Formula; System; Method; Remark; Peak depth of the impinging He relative to the slab's highest atom (negative on the vacuum side) [angstrom]; Projectile–W d_min over the whole run [angstrom]; Maximum W recoil energy in the slab [eV]
clean W(100) surface; one impact of a neutral 8 eV He atom, incident along the normal, on a line that passes 1.45 Å from W at the top and 1.35 Å from W 1.5 Å below the top, slab at 0 K; r²SCAN molecular dynamics; one trajectory, not a mean; 1.61; 1.56; 0.66